First-principles data

compound; system; theory; remark; EB(C 1s) (adsorbate-free surface E_vac = 0, calibrated to one experimental line) [eV]
GaAs(100)-(2×2), ending in As dimers with one H each; "C atom (in C5H16NSi, which has no bond to the surface; bonded to 3 H and N; one of 2 alike) of reacted SiMe3(NMe2) (turned into C5H16NSi (with H from the slab, with no bond to the surface)), 0.78 nm⁻² coverage"; HSE06 ΔSCF on r2SCAN+rVV10 geometries; "its lab check passed, but had no case like this; other products may be lower"; 291.82